Simulation summary

tetragonal IrNbSr in P4/nmm, #129, (100) slab, 11.3 Å film by MS-PBEl => electron work function 3.07 eV
AlCo2Si, (110) thin film, about 8 Å thick (on the ordered crystal's own axes), with Ga for the outermost Al by GAM (remark: doubtful) => electron work function 4.66 eV
tetragonal BiNiO4 in I41md, #109, (100) slab, 10.0 Å film by DFT (PBEsol) (remark: doubtful) => electron work function 6.53 eV
rhombohedral HfMgSn2 in R-3m, #166, (10-10) slab, 5.7 Å film by MS-PBEl => electron work function 3.74 eV
ordered Sb2Se1.5Te1.5, point defect Ge_Sb (site 2 of 4) in a sheet, 1 in 8 by DFT (r2SCAN) (remark: doubtful) => electron work function 5.34 eV
TiCrIrZn in F-43m, (110) surface, 4.3 Å film by DFT (r2SCAN) (remark: doubtful) => electron work function 4.21 eV
rhombohedral Se2Y3 in R-3c, #167, (11-20) slab, 13.7 Å film by HSEsol => electron work function 2.63 eV
monoclinic N6Y5Zr in C2/m, #12, (010) slab, 15.3 Å film by r²SCAN+SOC => electron work function 2.52 eV
rhombohedral Rh3Sn4 in R-3m, #166, (11-20) slab, 10.2 Å film by vdW-DF-cx => electron work function 4.25 eV
CaAgBi in P63mc, (10-10) surface, 8.3 Å film by BEEF-vdW => electron work function 4.34 eV
monoclinic Au4Cu2Zn3 in C2/m, #12, (010) slab, 7.6 Å film by DFT (r2SCAN) => electron work function 4.57 eV
orthorhombic Ga4LaSc2 in Immm, #71, (010) slab, 8.3 Å film by DFT (PBEsol) => electron work function 3.58 eV
monoclinic Al2CoSi2 in C2/m, #12, (010) slab, 3.7 Å film by vdW-DF3-opt1 => electron work function 4.71 eV
tetragonal AgGaPd2 in P4/mmm, #123, (110) slab, 6.2 Å film by DFT (PBEsol) => electron work function 4.62 eV
ZrTiGe in I4/mmm, (001) surface, 14.8 Å film by optB88-vdW => electron work function 2.93 eV
triclinic Bi5InMg6 in P-1, #2, (010) slab, 6.5 Å film by hybrid DFT (HSE06) => electron work function 4.07 eV
Co3Ru2, (001) thin film, about 13 Å thick ({110} on the underlying cubic axes), with Ir for the outermost Ru by DFT (r2SCAN) (remark: doubtful) => electron work function 4.91 eV
monoclinic Ni7Pd3 in C2/m, #12, (100) slab, 19.1 Å film by hybrid DFT (HSE06) => electron work function 4.15 eV
Y5Bi4Se in I4/m, (100) surface, 9.7 Å film by hybrid DFT (HSE06) => electron work function 3.44 eV
orthorhombic AgPd4 in Immm, #71, (001) slab, 13.8 Å film by HISS => electron work function 5.18 eV
rhombohedral AgAu2Ca4Pd in R-3m, #166, (11-20) slab, 12.6 Å film by hybrid DFT (HSE06) => electron work function 2.85 eV
InBi in Pmmn, (010) surface, 14.1 Å film by hybrid DFT (HSE06) => electron work function 3.94 eV
trigonal Ge2Te3 in P-31m, #162, free-standing 2D crystal, 1 layer by r²SCAN+rVV10 => electron work function 5.13 eV
rhombohedral Al3CuNi in R3m, #160, (11-20) slab, 6.9 Å film by HISS => electron work function 4.28 eV